DFT results

compound  case  method  remark  result
HCOOH* → HCOO* + H* on EtCp-precovered Ru(10$\bar{1}$5) (1.8 EtCp/nm²)  lateral cell area: 1.69 nm²  harmonic transition-state theory on optB88-vdW//rev-vdW-DF2  the same calculation in rev-vdW-DF2 missed its lab check on clean surfaces' barriers  log10 of the reverse rate constant in s⁻¹ at 300 °C, per site at unit coverages -1.7
hydrogenation of the surface acac ligand to Hacac* by N$_{2}$H$_{4}$*, leaving NH$_{2}$NH*, on Pt(111)  Hacac: acetylacetone (enol), acac: acetylacetonate  harmonic transition-state theory on RPBE//rev-vdW-DF2  -  log10 of the reverse rate constant in s⁻¹ at 300 °C, per site at unit coverages 11.1
the reaction Si3H8* → SiH3SiH2SiH2* + H* on Ni/Si-terminated NiSi(111) precovered with 0.6 iPr-dad per nm²  1.54 nm² cell, iPr-dad: 1,4-diisopropyl-1,4-diazabutadiene  harmonic transition-state theory on r2SCAN+rVV10//rev-vdW-DF2  the same calculation in rev-vdW-DF2 missed its lab check on clean surfaces' barriers; getting through the layer probably has a higher barrier; no saddle, as the path falls straight to the products  log10 of the reverse rate constant in s⁻¹ at 300 °C, per site at unit coverages 1.0; log10 of the reactive sticking probability at 300 °C, assuming no blocking by the layer 0.0
Ta(CH$_{3}$O)$_{4}$(NH$_{2}$)* → Ta(CH$_{3}$OH)(CH$_{3}$O)$_{3}$(NH)* on the N-terminated ε-TaN(10$\bar{1}$1) surface  -  harmonic transition-state theory on optB88-vdW//rev-vdW-DF2  the same calculation in rev-vdW-DF2 missed its lab check on barriers  300 °C reverse rate constant, log10(k/s⁻¹) 6.9